When H2CdTiO4 (Pm, no. 6) is calculated with MACE-MPA-0 (machine-learned potential), the lowest optical phonon at the zone centre (negative if imaginary) is 95.66 cm⁻¹. When ScBi2FeO6 (R3) (+1.5% uniaxial strain along [0001]) is calculated with GGA-PBEsol (remark: not the ground state), the lowest optical phonon at the zone centre (negative if imaginary) is 82.30 cm⁻¹. When Na2MgSn (P63/mmc, no. 194) (+2% uniaxial strain along [0001], other dimensions held) is calculated with MACE-MPA-0+D3(BJ) (machine-learned potential), the lowest optical phonon at the zone centre (negative if imaginary) is 51.34 cm⁻¹. When Mg6Zn2CN (P4/mmm, no. 123) is calculated with GGA-PBE, the lowest optical phonon at the zone centre (negative if imaginary) is 93.40 cm⁻¹.